Si vacancy near the interface of SiO2 on 4H-SiC(11-20), 4H-SiC region, 2.2 Å from interface no. 2, 4 C in the site's first coordination shell
functional: HISS
remark: one site in one model; the defect moves or rebonds away from this site; includes a wider rearrangement of the stack; the same calculation in HSE06 missed its lab check
transition level above valence band of 4H-SiC (+2/+1): 1.35 eV
transition level above valence band of 4H-SiC (+1/-1): 2.67 eV